{"compound": "Ga3SeS2", "space_group": "P-1, No. 2", "method": "rev-vdW-DF2", "orientationally averaged effective hole mass (harmonic average) [m_e]": 0.339}
{"compound": "rhombohedral graphite (carbon)", "system": "(0001)-plane biaxial strain: -2.4%", "method": "DFT-LDA", "E(ε) − E(0) [meV atom⁻¹]": 43.37, "average in-plane stress (σxx + σyy)/2 (tensile > 0) [GPa]": -35.53}